First-principles data

compound	theory	remark	result
Rh2Ge/CdZnTe2(001) Schottky junction	r2SCAN with HSE06 band edges	this method failed a lab check: a barrier's change between two contacts on one III–V crystal; this method failed a lab check: a barrier's change between two nitrides or other such compounds on Si or Ge	n-type Schottky barrier height 0.949 eV; p-type Schottky barrier height 0.528 eV
orthorhombic P2O5(100) covered by tetragonal MoSi2(101), lattice match 2	r2SCAN+rVV10 with HSE06 band edges	this method failed a lab check: a barrier's change between two metals on one substrate	n-type Schottky barrier height 1.56 eV; p-type Schottky barrier height 6.05 eV
cubic Ge(100) covered by cubic CoSi(100)	r2SCAN+rVV10 with HSE06 band edges	this method failed a lab check: a barrier's change between two metals on one substrate	n-type Schottky barrier height 0.709 eV; p-type Schottky barrier height -0.0385 eV
YGe/Si(110) Schottky junction	r2SCAN with HSE06 band edges	-	n-type Schottky barrier height 0.239 eV; p-type Schottky barrier height 0.880 eV
Sn(100)–1L WS2 interface	r2SCAN+rVV10 with HSE06 band edges	this method failed a lab check: a barrier's change between two contacts, against spectra	n-type Schottky barrier height 0.624 eV; p-type Schottky barrier height 1.44 eV
tetragonal AlInAs2(001) [zincblende (100)] covered by hexagonal YCu5(0001)	r2SCAN+rVV10 with HSE06 band edges	this method failed a lab check: a barrier's change between two metals on one substrate	n-type Schottky barrier height 0.456 eV; p-type Schottky barrier height 0.942 eV
cubic InSb(110) covered by cubic Nb3Pt(110)	r2SCAN+rVV10 with HSE06 band edges	this method failed a lab check: a barrier's change between two metals on one substrate	n-type Schottky barrier height -0.174 eV; p-type Schottky barrier height 0.263 eV
rhombohedral RbLaS2(10-14) covered by face-centered cubic Au(100), lattice match 3	r2SCAN+rVV10 with HSE06 band edges	this method failed a lab check: a barrier's change between two metals on one substrate	n-type Schottky barrier height 1.21 eV; p-type Schottky barrier height 2.22 eV
Co(0001) on an AlF3(01−12) substrate	r2SCAN+rVV10 with HSE06 band edges	-	n-type Schottky barrier height 2.29 eV
rhombohedral AlF3(01-12) covered by tetragonal VNi3(001)	r2SCAN+rVV10 with HSE06 band edges	this method failed a lab check: a barrier's change between two metals on one substrate	n-type Schottky barrier height 2.28 eV; p-type Schottky barrier height 8.47 eV
I4/mmm SrGa4(101) on P63/mmc MoS2(0001)	r2SCAN+rVV10 with HSE06 band edges	this method failed a lab check: a barrier's change between two metals on one substrate	n-type Schottky barrier height 0.363 eV; p-type Schottky barrier height 1.08 eV
Fm-3m Au(111) on P-3m1 La2O3(0001)	r2SCAN+rVV10 with HSE06 band edges	this method failed a lab check: a barrier's change between two metals on one substrate	n-type Schottky barrier height 2.95 eV; p-type Schottky barrier height 2.32 eV
amorphous Si0.7Al0.3O1.85 on GaN	r2SCAN with hybrid band edges	a learned potential made the glass; this method failed a lab check: barrier for electrons	conduction band offset (CBO, Si0.7Al0.3O1.85 relative to GaN) 4.00 eV
tetragonal YPO4(100) covered by body-centered cubic Mo(110), lattice match 2	r2SCAN+rVV10 with HSE06 band edges	this method failed a lab check: a barrier's change between two metals on one substrate	n-type Schottky barrier height 3.28 eV; p-type Schottky barrier height 4.59 eV
tetragonal Ba3SiO5(112) covered by 3C-Ag(111)	r2SCAN+rVV10 with HSE06 band edges	this method failed a lab check: a barrier's change between two metals on one substrate	n-type Schottky barrier height 4.27 eV; p-type Schottky barrier height 0.670 eV
orthorhombic InGaN2(100) [wurtzite (11-20)] covered by orthorhombic Y3Ge4(001)	r2SCAN+rVV10 with HSE06 band edges	this method failed a lab check: a barrier's change between two metals on one substrate	n-type Schottky barrier height -0.0471 eV; p-type Schottky barrier height 1.64 eV
cubic antiperovskite Na3OCl(100) covered by face-centered cubic Au(100)	r2SCAN+rVV10 with HSE06 band edges	this method failed a lab check: a barrier's change between two metals on one substrate	n-type Schottky barrier height 1.31 eV; p-type Schottky barrier height 2.35 eV
Pd(001) on a MgO(110) substrate	r2SCAN+rVV10 with HSE06 band edges	-	n-type Schottky barrier height 3.62 eV
monoclinic Te2O5(001) covered by face-centered cubic Au(111)	r2SCAN+rVV10 with HSE06 band edges	this method failed a lab check: a barrier's change between two metals on one substrate	n-type Schottky barrier height 0.258 eV; p-type Schottky barrier height 3.08 eV
Rh(001) on CaZrO3(001) (orthorhombic perovskite structure)	r2SCAN+rVV10 with HSE06 band edges	-	n-type Schottky barrier height 2.20 eV
cubic Bi2Sn2O7(110) covered by cubic ScS(100)	r2SCAN+rVV10 with HSE06 band edges	this method failed a lab check: a barrier's change between two metals on one substrate	n-type Schottky barrier height 0.383 eV; p-type Schottky barrier height 3.13 eV
cubic MgAl2O4(110) covered by monoclinic Pt3Si(10-1)	r2SCAN+rVV10 with HSE06 band edges	this method failed a lab check: a barrier's change between two metals on one substrate	n-type Schottky barrier height 3.66 eV; p-type Schottky barrier height 3.61 eV
P63/mmc NiAs(10-10) on R-3c InF3(0001)	r2SCAN+rVV10 with HSE06 band edges	this method failed a lab check: a barrier's change between two metals on one substrate	n-type Schottky barrier height 1.59 eV; p-type Schottky barrier height 4.85 eV
In(101) on a MgF2(110) substrate	r2SCAN+rVV10 with HSE06 band edges	-	n-type Schottky barrier height 2.47 eV
Fm-3m Pt(100) on Imma SiB3(110), fit 2	r2SCAN+rVV10 with HSE06 band edges	this method failed a lab check: a barrier's change between two metals on one substrate	n-type Schottky barrier height 0.961 eV; p-type Schottky barrier height 1.23 eV
P21/m MoTe2(001) on F-43m GaSb(110)	r2SCAN+rVV10 with HSE06 band edges	this method failed a lab check: a barrier's change between two metals on one substrate	n-type Schottky barrier height 0.727 eV; p-type Schottky barrier height -0.113 eV
orthorhombic SrZnO2(001) covered by inverse perovskite Ti3AlN(111)	r2SCAN+rVV10 with HSE06 band edges	this method failed a lab check: a barrier's change between two metals on one substrate	n-type Schottky barrier height 0.598 eV; p-type Schottky barrier height 3.26 eV
Pm-3m VRh3(100) on Fm-3m CdO(100)	r2SCAN+rVV10 with HSE06 band edges	this method failed a lab check: a barrier's change between two metals on one substrate	n-type Schottky barrier height -1.42 eV; p-type Schottky barrier height 2.29 eV
monoclinic SrBi2O4(100) covered by cubic TmAu(110)	r2SCAN+rVV10 with HSE06 band edges	this method failed a lab check: a barrier's change between two metals on one substrate; 4f levels left out	n-type Schottky barrier height 0.286 eV; p-type Schottky barrier height 3.25 eV
Pm-3m FeRh(100) on I4/mmm CaO2(001)	r2SCAN+rVV10 with HSE06 band edges	this method failed a lab check: a barrier's change between two metals on one substrate	n-type Schottky barrier height 3.99 eV; p-type Schottky barrier height 1.12 eV
La/SiGe(110) Schottky junction	r2SCAN with HSE06 band edges	-	n-type Schottky barrier height 0.754 eV; p-type Schottky barrier height 0.280 eV
hexagonal WSe2(0001) covered by hexagonal La(0001)	r2SCAN+rVV10 with HSE06 band edges	this method failed a lab check: a barrier's change between two metals on one substrate	n-type Schottky barrier height 0.443 eV; p-type Schottky barrier height 0.972 eV